LaLuAl2O6 in #155, uniaxially strained by +2% along [0001], zero transverse strain
functional: PBEsol
energy relative to the unstrained cell: 4.414 meV/atom
uniaxial stress, positive in tension: 7.146 GPa

GeSi13 in R3m, +2.4% biaxial strain in the (0001) plane
functional: PBEsol
energy relative to the unstrained cell: 14.81 meV/atom
mean in-plane stress, positive in tension: 4.732 GPa

δ-dinickel silicide, ε_[100] = +3%, uniaxial
functional: PET-OMat-S (machine-learned potential)
energy relative to the unstrained cell: 3.159 meV/atom
uniaxial stress, positive in tension: 2.854 GPa

Ta5TiC6 in C2/m, +1.2% biaxial strain in the (001) plane
functional: SevenNet-0 (machine-learned potential)
energy relative to the unstrained cell: 4.309 meV/atom
mean in-plane stress, positive in tension: 5.171 GPa